Computed values

At the r2SCAN level, an extra Bi atom in amorphous SiO2 (charge +1, mean over cells' lowest sites) (remark: a learned potential made the glass) shows a Bader partial charge of bismuth of 0.85 e and a total spin moment M_tot of 2 μ_B. According to PBEsol, substitutional Na on the Ga site (Na_Ga) in monoclinic Ga2O3 (octahedral Ga site, -2 charge state) has a minimum sodium–oxygen separation r_min of 2.12 Å, a Na–O stretching force constant for the nearest O atom of 4.4 eV/Å², a distance from Na to each of its 2nd to 3rd closest O neighbors of 2.20 Å, a radial force constant k_r between Na and each of the 2nd to 3rd closest neighbouring O atoms of 3.0 eV/Å², a 4th shortest Na–O interatomic distance of 2.23 Å and a bond-stretching force constant k between Na and its 4th closest O atom of 2.4 eV/Å². At the PBEsol level, hexagonal WC (r2SCAN-relaxed structure) shows a resistivity–mean free path product for transport along a, constant-λ approximation of 23.8 ×10⁻¹⁶ Ω m², a resistivity–mean free path product for transport along c, constant-λ approximation of 28.4 ×10⁻¹⁶ Ω m² and a resistivity scaling figure of merit ρλ (constant-λ approximation, from orientation-averaged σ) of 25.2 ×10⁻¹⁶ Ω m². According to r²SCAN-D4/SMD//B3LYP-D4 with no outer waters, the aqueous conversion of [Fe(C6H6O7)(H2O)4]⁺ (octahedral, sextet, ligand bound by 1 alcohol O and 1 carboxyl O, protonated at carboxyl O ×2) to [Fe(C6H6O7)(H2O)3]⁺ (octahedral, sextet, ligand bound by 1 alcohol O and 2 carboxyl O, protonated at carboxyl O ×2) (balanced by liquid water; ligand, in any protonation state: citrate) (remark: not checked against measurements) has a standard ΔG at 25 °C of 2.8 kJ/mol.